Calculated properties

Zr5AlSn2 [C2/c, no. 15], neutral Zr_Sn defect, 32-site supercell, all Δμ = 0 relative to the elemental phases by r2SCAN+SOC => formation energy 2.37 eV
CrFe2Rh3 [Cmmm, no. 65], (010)-oriented surface, film thickness 11.2 Å by r2SCAN (remark: doubtful) => N(E) within ~0.2 eV of E_F 0.837 states/eV per atom, spin polarization near the Fermi level -16.12 %, largest local spin magnetic moment μ_spin 3.322 Bohr magnetons
MoCuAl4 [P4/mmm], (101) surface, 10.1 Å film by HSE06 => calculated band gap 0.00 eV
SrTa4O11 [P6_322, no. 182], Zr_Ta defect (site 2 of 2), substitution level 1/8 by r2SCAN+D3(BJ)-ATM => substitution energy 1.27 eV
BeZn2Se2Te [P3m1], (11-20) surface, 4.0 Å film by HSE06 => electron affinity (EA) 2.76 eV
FeCo5Al6 [Cmmm, no. 65] by r2SCAN => N(E) within ~0.4 eV of E_F 0.284 states/eV per atom
TaRuRhGa [I-4m2], (100) surface, 8.2 Å film by TM => vacuum work function 4.63 eV
BaZnCl4 [Pbcn, no. 60], (001)-oriented surface, film thickness 3.4 Å by HSE06 => ionisation energy 8.23 eV